DFT results

Formula & System & Method & Remark & Result \\
\hline
wurtzite-structure AlN with 16.7% of its cation sites occupied by Y & (0001) film at -2% biaxial strain, one quasi-random Al40Y8N48 cell, uniform polarization reversal through the layered hexagonal structure & r2SCAN+rVV10 & this method missed its lab check; real films switch at far lower fields & theoretical intrinsic coercivity from the steepest slope of the polarization-reversal path, forward 43.8 MV/cm; Ec (intrinsic, max. path slope, backward) 43.0 MV/cm \\
beta-Ga2O3 & Li-Li pair (Li_{Ga}–Li_{Ga}), in its lowest form at each charge & r²SCAN & not checked against measurements & relaxation volume ΔV_rel of the 0 charge state 7.6 Å3; rate of change of formation energy with (001) in-plane biaxial tensile strain at charge 0 -277 meV/%; strain derivative of the defect formation energy under uniaxial tension along [100], charge state 0 -200 meV/% \\
gaseous IrOF4 & name: tetrafluorooxoiridium & ωB97X-D3(BJ) & - & ZPVE 0.342 eV; harmonic frequency of the softest vibrational mode 150 cm⁻¹; highest harmonic frequency ω_max 1106 cm⁻¹ \\
lanthanum-doped tetragonal Hf0.5Zr0.5O2 (space group P42/nmc) with La on 6.25% of its cation sites and compensating vacancies on 1.56% of its O sites & clamped to the polar phase's (111) plane at 0% biaxial strain, in its own lowest orientation, one quasi-random Hf15Zr15La2O63 cell & r2SCAN+rVV10 & the tetragonal cell is distorted, and is tetragonal only on average & ECN(La) 7.1; mean La bond length 2.426 Å; ECN(Hf) 6.4; mean Hf bond length 2.127 Å; ECN(Zr) 6.7; mean Zr bond length 2.158 Å \\